Task: estimate the HSE result for Ni3 Ta4 (space group P6/mmm).
Answer: formation energy from the elements -0.14 eV/atom

Q: What does GGA-PBEsol give for Ba1 Pb1 Se3 (space group I4/mcm)?
A: The formation energy from the elements is -0.93 eV/atom.

Q: What does MACE-MPA-0 (machine-learned potential) give for As1 Au8 Ba2 Bi3 (space group Pm) (remark: doubtful: it relaxed to a cell whose proportions differ from the given one's by over 8%)?
A: The formation energy from the elements is -0.28 eV/atom.

Q: What does SevenNet-0 (machine-learned potential) give for CF2O3S2 (space group P3121) (remark: doubtful: it includes the strain energy of another functional's geometry)?
A: The formation energy from the elements is -0.89 eV/atom.